| crystal | space group | case | functional | remark | result |
|---|---|---|---|---|---|
| Mg3Al2S6 | R3 | on the lattice of Mg3Al2Se6 | PET-OMAD-S (machine-learned potential) | - | isotropic shear modulus μ (Hill approximation) 16.19 GPa; Young's modulus (Voigt–Reuss–Hill average) 39.77 GPa; C$_{11}$ 50.87 GPa; C$_{12}$ 13.71 GPa; C$_{13}$ 8.41 GPa; C$_{33}$ 56.61 GPa |
| orthorhombic YSc$_{3}$BN$_{5}$ | #44 | - | HSE06 | - | calculated band gap E$_{g}$ 0.84 eV |
| orthorhombic Sc$_{2}$Fe$_{2}$Ge$_{3}$ | #63 | - | HSE06 | doubtful: it includes the strain energy of another functional's geometry | formation energy -0.48 eV per atom |
| tetragonal CrAg$_{3}$ | #139 | - | PET-OMat-S (machine-learned potential) | - | volume per atom 17.5 Å3/atom |